DFT results

TPSS run on FeB-type TiSi (Pnma), Ta substituting for Ti, 25% Ta finished: density of states within about 0.4 eV of the Fermi energy = 0.443 states/eV per atom